| formula | space group | case | method | remark | result |
|---|---|---|---|---|---|
| Ra2GaPS5 | Pnma | no spin | r2SCAN+rVV10 | - | shear modulus 15.3 GPa; Young's modulus 39.1 GPa |
| Li2Sn(OH)6 | P-31m | (20-21) surface | r2SCAN | perhaps lowered by a distortion | surface energy 0.2 J/m2 |
| cubic Na2Sn2O3 | I213 | - | GW (G0W0 from HSE06) | - | theoretical band gap 1.1 eV |
| Ti4SiC2 | Cmcm | - | r2SCAN | - | shear modulus 123 GPa; Young's modulus 304 GPa |
| cubic In8BiP7 | F-43m | - | r2SCAN+rVV10 | - | energy of formation -0.3 eV/atom |
| triclinic Ag2I3Cl | P-1 | - | HSE06 | - | theoretical least direct gap 1.94 eV |
| monoclinic Sc2FeSi2 | C2/m | - | r2SCAN | - | density 4.07 g/cm³; energy above competing phases -6 meV/atom; states at Fermi level 0.39 per eV per atom |
| orthorhombic K2AgAs | Cmcm | - | HSE06 | - | net moment 0.0 μB/atom |